Simulation summary

Formula & Symmetry & System & Functional & Remark & Zirconium-91 principal hyperfine coupling (smallest in magnitude) [MHz] & Intermediate-magnitude principal value of the ⁹¹Zr hyperfine tensor [MHz] & Largest-magnitude principal value of the ⁹¹Zr hyperfine tensor [MHz] \\
\hline
m-zirconia & - & lanthanum-for-zirconium substitution (La_Zr), charge +2, spin 3/2, about C1 symmetry, nucleus: Zr with 7 O at 2.03 to 2.33 Å, 9.43 Å from the atom with the most spin & HSE06 & a lower, rearranged state exists; the isotropic part is numerically unsure by about 3 MHz; the isotropic part lacks core polarization & -1.36 & -1.44 & -5.64 \\
HfZrO4 & Pc & F on O's site next to La on Zr's site, polar orthorhombic phase, Hf and Zr in alternate (001) planes, charge -1, spin 1/2, on the O site with 1 Hf and 2 Zr at a mean 2.11 Å, about C1 symmetry, nucleus: Zr with 6 O at 2.11 to 2.42 Å and 1 F at 2.17 Å, with the most spin & HSE06 & hardly checked against measurements for such a metal; this charge is never the stable one; much of the isotropic part may be the PAW potential's error; the isotropic part is numerically unsure by about 3 MHz; the orbital term is left out, and may be large; the isotropic part lacks core polarization & 57.0 & 84.5 & 108 \\
ZrSiO4 (zirconium silicate) & #141 & silicon–oxygen divacancy (V_Si–V_O), charge -3, spin 1/2, about Cs symmetry, nucleus: Zr with 7 O at 2.00 to 2.36 Å, 3.71 Å from the atom with the most spin & HSE06 & hardly checked against measurements for such a metal; much of the isotropic part may be the PAW potential's error; the isotropic part is numerically unsure by about 3 MHz; the orbital term is left out, and may be large; the isotropic part lacks core polarization & -12.0 & -17.4 & -37.9 \\